compound & space group & system & functional & remark & result \\
\hline
Co$_{2}$IrTi & P4/mmm, #123 & +0.5% biaxial strain in the (110) plane & DFT-PBEsol & - & average DOS within approximately ±0.2 eV of the Fermi level 1.089 states/eV per atom; ⟨v$_{F}$⟩ 3.031 10⁵ m/s; E$_{strain}$ 0.870 meV atom⁻¹; mean in-plane stress σ$_{∥}$ (positive = tensile) 2.599 GPa \\
GaIn$_{3}$Sb$_{4}$ & P3m1, #156 & - & DFT-PBE & doubtful & average DOS within approximately ±0.2 eV of the Fermi level 0.027 states/eV per atom \\